First-principles data

Crystal & Case & Method & Remark & Surface stress along the cell's 5.21 Å edge (positive if tensile) [N/m] & Surface stress perpendicular to the cell's 5.21 Å edge (positive if tensile) [N/m] & Magnitude of the shear surface stress along the cell's 5.21 Å edge [N/m] \\
\hline
free-standing Hf0.5Zr0.5O2 slab (parent phase: monoclinic P21/c, orientation: (100), cation layers: 6) & alternating Hf and Zr planes, 3 H2O adsorbed per 27 Å² cell on each surface & r2SCAN+rVV10 & not checked against measurements & -0.79 & 0.77 & 0.54 \\